| formula | space group | case | functional | result |
|---|---|---|---|---|
| CdPbSnTe₃ | Cm | ε_[100] = +3%, uniaxial | DFT (PBEsol) | longest distance from Sn to its first shell of neighbours 3.286 Å; mean transverse strain -0.554 % |
| AuLi₃O₃ | P4₂/mnm | - | LDA+U | calculated smallest direct gap 1.921 eV |
| AgInNi | P6₃/mmc | - | PW91 | density of states within about 0.2 eV of the Fermi level 0.528 states/eV per atom |
| Ba₂O₆SbSc | P4/mmm | - | SevenNet-l3i5 (machine-learned potential) | elastic constant C44 81.95 GPa; Poisson's ratio (Hill average) 0.222; longitudinal speed of sound in a polycrystal 6.160 km/s; transverse speed of sound in a polycrystal 3.684 km/s; elastic Debye temperature 497.8 K |